First-principles data

r²SCAN+rVV10 run on CaF2(111), reaction Ca(CH3COO)* + F* → Ca vacancy + CaF(CH3COO)(g) at a top Ca atom (originally bonded to 7 F), 1.52 nm² cell (remark: not checked against measurements) finished: energy required for desorption of the etch product = 5.99 eV
HSE06-D3(BJ)//r²SCAN+rVV10 run on (-111) face of β-ZrF4, reaction ZrCl2* + 2 F* → Zr vacancy + ZrF2Cl2(g) at a top Zr atom (originally bonded to 6 F), 1.80 nm² cell (remark: not checked against measurements) finished: energy required for desorption of the etch product = 2.16 eV
HSE06-D3(BJ)//r²SCAN+rVV10 run on YF3 (010), reaction Y(CH3)2* + F* → Y vacancy + YF(CH3)2(g) at a top Y atom (originally bonded to 8 F), 1.66 nm² cell (remark: not checked against measurements) finished: energy required for desorption of the etch product = 5.58 eV
rev-vdW-DF2//r²SCAN+rVV10 run on α-AlF3(11-20) slab, reaction AlH3* → Al vacancy + AlH3(g) at a top Al atom (originally bonded to 5 F), 1.39 nm² cell (remark: not checked against measurements; a state may be metastable) finished: energy required for desorption of the etch product = 2.70 eV